Simulation summary

r2SCAN meta-GGA run on monoclinic HgAgPS2O2 (No. 5) finished: theoretical minimum direct band gap = 2.189 eV
HSE06 hybrid DFT run on Ti5C4O (R-3m) finished: theoretical E_g = 0.00 eV